Relaxed structures from a DFT study of amorphous Ru45W30N25; melt-quenched

They can include metastable forms, forms that only their symmetry keeps from distorting, and reference structures, such as a clean host or a free molecule. Many lattices were held, and may come from another functional. Learned potentials proposed many of the starting structures, and made any amorphous part.

A cell of the glass (35 N, 63 Ru and 42 W atoms), relaxed in PBEsol with its volume free:
140
Lattice="12.0717 0 0 0 12.0717 0 0 0 12.0717" pbc="T T T"
Ru 0.214 7.563 0.003
W 2.093 1.751 0.13
Ru 2.927 7.392 0.238
W 5.482 7.623 0.2
W 5.602 2.521 0.325
N 7.528 3.413 0.258
W 1.471 5.314 0.324
Ru 6.925 0.234 0.455
Ru 9.624 2.953 0.545
Ru 11.336 9.868 0.511
Ru 4.225 0.191 0.732
Ru 7.414 5.887 0.977
Ru 11.588 1.341 1.056
Ru 3.811 9.721 1.057
Ru 1.663 11.319 1.183
N 3.804 2.137 1.276
W 4.578 5.374 1.316
W 9.89 7.536 1.436
W 6.563 9.913 1.62
Ru 11.807 3.781 1.714
N 2.743 4.673 1.723
N 8.307 8.819 1.767
Ru 1.459 8.802 1.86
N 7.84 11.565 2.034
N 6.513 1.866 2.07
N 1.152 2.281 2.1
Ru 9.626 5.03 2.242
Ru 9.484 0.603 2.335
W 7.346 3.698 2.302
Ru 11.98 6.324 2.252
Ru 11.563 11.272 2.554
Ru 2.559 6.528 2.716
W 2.815 1.278 2.806
Ru 4.936 2.901 2.946
W 4.668 8.089 2.888
W 9.214 10.177 2.895
Ru 4.627 10.931 3.102
W 7.652 7.47 3.196
Ru 11.432 8.796 3.29
W 1.784 3.979 3.38
Ru 5.859 5.632 3.444
W 6.832 0.436 3.54
W 11.805 1.609 3.592
Ru 9.331 2.501 3.882
W 1.947 10.909 3.873
N 3.22 2.814 4.093
N 3.515 0.063 4.226
Ru 10.104 6.8 4.155
W 11.054 4.334 4.306
Ru 1.882 8.455 4.349
N 2.498 5.46 4.413
Ru 6.727 10.034 4.422
Ru 8.311 4.81 4.486
N 5.615 1.717 4.598
Ru 0.727 6.244 4.74
N 0.983 0.419 4.779
N 0.57 3.09 4.837
N 10.334 1.028 4.993
N 4.858 4.909 5.03
Ru 9.347 9.123 5.089
Ru 4.122 9.453 5.121
W 11.418 11.208 5.081
Ru 8.748 11.78 5.189
W 3.722 6.662 5.342
Ru 6.027 7.634 5.323
N 0.886 9.931 5.511
W 4.931 0.056 5.707
Ru 7.226 2.091 5.735
W 4.475 3.018 5.735
Ru 8.326 6.997 5.923
W 11.661 8.389 6.022
N 7.912 3.882 6.303
W 6.35 5.134 6.268
Ru 9.789 3.389 6.352
N 5.614 10.253 6.356
N 3.295 1.264 6.464
N 2.871 4.103 6.498
W 0.824 4.161 6.557
Ru 10.822 5.832 6.574
W 1.298 0.738 6.696
Ru 10.51 1.023 6.94
W 7.598 9.48 6.9
N 3.061 7.472 7.059
W 2.002 9.232 7.072
Ru 10.188 10.292 7.319
N 2.252 11.161 7.413
W 7.76 0.287 7.486
Ru 1.002 6.605 7.47
W 4.833 8.604 7.552
N 0.923 2.396 7.679
Ru 5.579 1.696 7.827
Ru 8.807 5.234 7.914
W 3.34 5.591 7.887
W 3.038 2.797 8.018
Ru 6.757 6.895 8.078
Ru 9.462 7.746 8.107
Ru 7.829 2.886 8.348
Ru 5.687 11.092 8.334
W 3.513 0.24 8.413
Ru 11.296 3.335 8.405
Ru 5.385 4.122 8.377
N 10.929 11.864 8.499
N 8.528 10.421 8.603
Ru 0.662 11.142 8.69
N 4.811 6.849 8.836
Ru 11.895 8.57 8.787
N 8.634 1.143 9.041
N 1.883 8.828 9.106
Ru 11.175 5.989 9.205
N 5.58 9.29 9.338
W 1.364 4.519 9.511
Ru 1.247 1.628 9.555
W 7.562 8.991 9.715
W 10.513 1.315 9.833
Ru 1.653 6.923 10.037
Ru 3.931 8.336 10.045
W 10.322 10.458 10.008
W 8.373 6.376 10.123
Ru 7.764 11.604 10.122
Ru 9.566 3.934 10.169
Ru 5.385 0.912 10.377
Ru 3.544 3.093 10.427
W 6.677 4.275 10.487
W 4.278 5.817 10.46
Ru 10.21 8.044 10.717
Ru 2.753 11.887 10.733
W 7.972 1.965 10.859
W 1.493 9.581 10.94
N 3.446 9.993 11.121
W 5.417 10.51 11.128
Ru 11.877 3.127 11.235
N 6.559 6.243 11.16
Ru 0.176 11.889 11.152
N 1.837 3.649 11.35
N 4.855 4.252 11.639
N 6.808 9.076 11.732
Ru 9.619 0.179 11.947
Ru 10.795 5.356 11.982
N 9.152 6.596 11.95
Ru 8.695 9.806 11.963

A cell of the glass (35 N, 63 Ru and 42 W atoms), relaxed in PBEsol with its volume free:
140
Lattice="12.1212 0 0 0 12.1212 0 0 0 12.1212" pbc="T T T"
Ru 11.576 0.788 0.144
N 11.175 9.428 0.073
W 4.163 0.929 0.17
N 9.652 4.159 0.278
Ru 4.517 6.176 0.314
Ru 1.918 10.823 0.27
N 5.03 11.292 0.317
Ru 1.939 8.17 0.43
W 4.279 9.43 0.41
N 1.68 6.093 0.648
W 6.533 7.658 0.611
Ru 1.783 1.708 0.95
Ru 10.158 10.919 0.9
W 11.089 3.067 1.052
Ru 9.834 8.263 1.138
W 8.113 0.482 1.188
N 7.776 6.208 1.243
Ru 8.22 3.137 1.303
Ru 1.397 4.154 1.408
Ru 0.084 9.418 1.737
Ru 5.822 1.884 1.804
W 4.047 3.925 1.801
N 11.593 4.923 1.804
Ru 0.174 6.831 1.808
N 5.927 9.256 1.779
W 9.686 5.725 1.9
Ru 7.857 9.984 2.026
W 6.453 5.128 2.342
Ru 2.791 6.299 2.287
W 5.42 11.291 2.302
W 0.282 11.885 2.387
Ru 10.044 1.142 2.544
W 2.686 9.861 2.563
N 6.82 0.478 2.8
W 3.217 0.98 2.752
N 7.141 3.327 2.996
Ru 7.801 7.331 2.962
W 4.852 8.03 2.973
Ru 0.562 2.419 3.293
N 2.903 8.001 3.441
Ru 10.118 10.462 3.357
N 3.808 2.716 3.461
W 10.414 7.89 3.645
N 2.132 11.602 3.598
N 4.556 10.074 3.697
Ru 2.439 4.199 3.841
W 11.943 4.82 3.804
W 8.812 4.128 3.906
N 10.105 5.834 3.958
W 8.125 11.782 4.029
N 11.846 0.834 4.087
N 9.183 2.183 4.114
W 1.028 7.558 4.063
W 5.593 3.191 4.272
Ru 4.496 5.615 4.291
Ru 0.582 10.157 4.375
Ru 8.046 9.309 4.583
Ru 10.773 2.872 5.142
Ru 6.886 5.354 5.111
Ru 6.036 7.693 5.102
N 11.749 8.59 5.154
W 3.245 10.711 5.212
W 1.425 0.653 5.298
N 0.303 6.091 5.353
Ru 9.047 6.663 5.511
Ru 3.355 7.933 5.521
W 10.731 12.007 5.472
N 6.739 2.191 5.595
Ru 5.886 10.312 5.601
N 4.676 11.934 5.644
N 2.692 2.043 5.784
Ru 2.25 5.749 5.844
Ru 1.08 3.365 5.861
W 8.664 1.57 6.03
W 10.042 9.274 6.082
N 1.347 10.85 6.09
Ru 3.727 3.627 6.252
Ru 8.816 4.219 6.536
Ru 8.175 11.201 6.475
W 11.112 5.124 6.707
W 5.834 0.873 6.756
Ru 4.822 6.035 6.801
W 0.544 7.532 6.806
Ru 6.167 3.743 7.013
Ru 7.628 8.675 7.084
N 11.11 10.8 7.058
Ru 3.352 0.959 7.248
Ru 11.677 1.889 7.296
Ru 2.279 9.59 7.379
W 4.841 8.678 7.464
Ru 7.397 6.153 7.736
N 1.15 2.825 7.811
Ru 9.854 7.26 7.851
W 0.614 11.682 7.959
Ru 1.604 4.733 8.146
Ru 2.702 7.142 8.104
Ru 6.404 10.797 8.227
N 2.619 11.506 8.18
Ru 10.033 12.077 8.179
Ru 9.286 2.529 8.263
Ru 11.48 9.228 8.344
N 6.212 2.119 8.374
N 5.857 7.149 8.436
W 7.649 0.744 8.931
W 2.777 2.557 8.928
W 4.211 4.712 8.868
Ru 11.351 3.924 9.052
Ru 9.231 4.992 9.111
Ru 0.028 6.687 9.056
W 8.882 9.932 9.053
W 3.995 10.66 9.19
Ru 5.01 0.907 9.498
W 7.033 3.572 9.518
Ru 6.384 8.687 9.65
W 11.202 1.435 9.835
N 0.93 11.061 9.934
N 0.684 4.835 9.995
Ru 8.409 7.313 9.986
W 1.485 9.093 10.02
Ru 6.107 6.034 10.181
N 4.102 6.058 10.429
Ru 3.788 8.012 10.469
Ru 11.179 10.766 10.477
N 3.463 1.737 10.594
W 1.644 0.669 10.657
W 10.774 8.186 10.658
W 2.116 5.958 10.794
N 3.213 10.057 10.843
Ru 9.048 0.013 10.881
Ru 9.311 2.826 10.925
N 0.546 7.522 10.888
W 6.425 11.25 10.979
Ru 0.604 3.12 11.088
Ru 6.889 1.683 11.401
W 8.216 5.27 11.526
N 6.293 9.235 11.502
Ru 8.292 9.575 11.469
Ru 3.208 3.598 11.576
N 9.601 6.894 11.646
Ru 5.904 3.902 11.988

A cell of the glass (35 N, 63 Ru and 42 W atoms), relaxed in PBEsol with its volume free:
140
Lattice="12.1436 0 0 0 12.1436 0 0 0 12.1436" pbc="T T T"
N 3.713 8.704 0.007
N 6.406 7.067 0.066
N 5.526 2.303 0.383
Ru 2.62 4.841 0.388
W 6.026 0.35 0.579
W 10.687 9.497 0.619
Ru 8.465 11.866 0.555
N 11.918 0.534 0.733
N 8.561 9.848 0.744
Ru 9.196 2.171 0.881
Ru 11.025 4.058 0.872
W 5.107 5.639 0.902
W 8.034 5.951 0.914
Ru 10.789 6.873 0.927
Ru 4.94 10.135 0.917
N 0.939 3.954 1.097
N 9.023 4.114 1.05
Ru 3.167 0.033 1.313
Ru 3.291 7.52 1.551
Ru 0.825 8.487 1.607
W 0.762 2.072 1.676
N 3.993 4.076 1.733
N 6.672 4.651 1.692
Ru 0.626 11.046 1.746
Ru 1.005 5.958 1.997
Ru 6.083 7.869 1.96
Ru 8.841 8.264 2.025
W 4.541 2.134 2.107
Ru 7.174 10.428 2.222
W 10.56 0.497 2.279
N 2.595 1.794 2.34
N 9.335 6.361 2.332
N 10.801 10.626 2.28
Ru 2.909 9.887 2.555
N 4.687 6.664 2.706
W 7.596 1.025 2.759
Ru 9.239 3.601 3.049
N 6.288 2.525 3.071
Ru 5.024 11.782 3.095
Ru 10.99 5.352 3.157
W 3.409 5.151 3.264
W 11.185 8.78 3.397
Ru 7.054 4.255 3.679
Ru 2.331 0.246 3.768
Ru 11.608 2.744 3.765
Ru 1.602 7.745 3.911
Ru 5.341 9.457 3.938
Ru 9.506 10.844 3.934
Ru 2.134 2.785 4.066
N 10.741 7.07 4.22
Ru 7.695 8.752 4.183
Ru 0.908 10.344 4.22
Ru 9.494 1.38 4.34
W 8.798 6.48 4.318
W 5.81 6.764 4.433
W 0.895 5.135 4.577
Ru 5.639 1.556 4.69
W 7.09 11.309 4.734
N 4.746 5.044 4.812
Ru 11.94 0.494 5.102
N 4.454 8.035 5.138
W 3.091 9.531 5.136
N 7.296 5.556 5.224
Ru 10.444 4.428 5.516
N 2.909 11.662 5.519
N 0.779 6.862 5.597
Ru 11.191 10.067 5.705
W 3.273 4.14 5.83
Ru 7.985 2.716 5.984
Ru 4.873 11.338 5.96
N 4.64 2.535 6.126
Ru 0.607 2.992 6.174
W 10.828 7.03 6.223
W 2.897 1.385 6.264
W 6.076 4.389 6.316
W 8.828 9.054 6.264
W 9.415 11.956 6.34
W 5.902 8.711 6.452
W 0.93 8.515 6.712
Ru 1.406 11.085 6.768
N 11.189 0.484 6.941
Ru 10.326 2.314 6.906
W 6.31 1.153 7.066
W 1.956 6.008 7.146
N 2.746 7.846 7.494
N 7.543 8.056 7.542
Ru 7.13 10.979 7.538
Ru 8.996 4.62 7.616
N 1.51 1.814 7.675
Ru 3.68 9.764 7.689
N 9.225 10.469 7.767
W 11.663 4.679 7.907
Ru 6.831 6.206 8.005
Ru 4.297 5.197 8.094
Ru 10.941 9.189 8.105
Ru 4.538 2.612 8.151
Ru 9.264 7.115 8.218
Ru 2.063 3.721 8.308
Ru 8.443 1.04 8.367
N 0.235 10.773 8.423
Ru 4.551 7.55 8.53
Ru 4.664 11.921 8.548
W 0.13 0.616 8.617
Ru 7.041 3.207 8.578
Ru 11.963 6.974 8.756
W 6.656 8.915 9.164
N 10.399 0.986 9.398
W 2.074 8.262 9.359
Ru 2.161 11.012 9.357
W 2.767 1.479 9.523
W 9.751 2.97 9.456
N 11.52 3.848 9.74
W 9.164 11.018 9.684
W 1.619 5.531 10.039
N 8.56 9.12 10.026
N 0.775 1.694 10.196
W 6.522 11.526 10.206
N 8.028 3.562 10.302
Ru 3.87 4.189 10.291
Ru 8.523 5.535 10.292
W 12.058 10.017 10.279
W 5.88 6.281 10.364
W 4.288 9.542 10.401
Ru 5.313 1.875 10.512
Ru 10.187 7.953 10.476
W 10.918 5.517 10.81
Ru 7.978 1.426 10.894
Ru 3.443 6.876 11.088
N 6.253 9.716 11.127
Ru 3.921 11.892 11.142
W 0.7 3.388 11.241
N 10.515 10.826 11.228
N 5.528 4.572 11.298
Ru 10.511 0.676 11.368
Ru 0.504 7.669 11.403
W 1.285 0.283 11.563
W 7.814 8.393 11.73
Ru 2.047 9.889 11.824
Ru 3.019 2.284 11.956
W 7.034 3.544 12.063
